First-principles data

WSi2N4 on In2Se3-tet was studied in r²SCAN+rVV10, where its binding energy per unit area equals 16.1 meV/Å^2, its interlayer distance d equals 3.35 Å and its interfacial dipole equals -0.114 eV.

Within r²SCAN+rVV10, YGe₃(010) (Cmcm) deposited on PtTe(0001) (R3̄m), coincidence cell 2 is found to have an interface separation energy of 1.56 J/m2, a d_min (film–substrate) of 2.96 Å and a Φ(YGe₃) − Φ(PtTe) of -2.20 eV.

AgLaOS(001) (P4/nmm) deposited on NiO(100) (Fm3̄m) was studied in r²SCAN+rVV10, where its interface separation energy equals 0.993 J/m2, its d_min (film–substrate) equals 2.37 Å and its interfacial dipole equals 0.263 eV.

Within r²SCAN+rVV10 with HSE06 band edges, Cc Cu2SnS3(010) on I-42d CuAlS2(110) is found to have a VBM of Cu₂SnS₃ relative to CuAlS₂ of 0.959 eV and a CBM of Cu₂SnS₃ relative to CuAlS₂ of -1.57 eV.